First-principles data

CsRbInGaO4 (I-4) by r2SCANh -> theoretical band gap 3.73 eV
orthorhombic silicon disulfide, shear strain of +3.6% between the [100] and [010] directions by HSE06+D3(BJ) -> theoretical band gap 3.86 eV
bismuth oxyselenide (I4/mmm), shear strain of +1.2% between the [100] and [001] directions by HSE -> theoretical band gap 1.10 eV
InAl3N4 (Amm2) by WC -> theoretical band gap 2.09 eV
K2HgSiSe4 (I-42m), ε_[001] = +2.4%, uniaxial by HSE -> theoretical band gap 2.51 eV
Ca2PdZn2 (Immm) by HISS -> theoretical band gap 0.00 eV
NbIrSi (F-43m) by M08-SO -> theoretical band gap 3.62 eV
ScSb3S6 (R-3) by HSE -> theoretical band gap 2.36 eV
NaBiHf2O6 (Imm2), ε_[001] = -1%, uniaxial by evGW0@PBEsol -> theoretical band gap 4.26 eV
Lu3AgO6 (P-1) by r2SCAN+rVV10 -> theoretical band gap 1.01 eV
copper(I) tetracyanoborate (P-43m), (001) in-plane biaxial strain of -0.8% by evGW@r2SCAN -> theoretical band gap 6.32 eV
WGeSi (Cmmm) by HISS+SOC -> theoretical band gap 0.00 eV
MgCoGe (P4/nmm), (001) in-plane biaxial strain of +1.5% by rev-vdW-DF2 -> theoretical band gap 0.00 eV
chalcopyrite copper indium sulfide (I-42d), (001) in-plane biaxial strain of +2% by evGW0@r2SCAN -> theoretical band gap 0.46 eV [experiment: unstrained CuInS2 (chalcopyrite, I-42d): band gap 1.5 eV]
LaHfNbO6 (P-31c) by HSE12+SOC -> theoretical band gap 5.87 eV
CaAg2S2 (P-3m1) by r2SCAN50 -> theoretical band gap 4.47 eV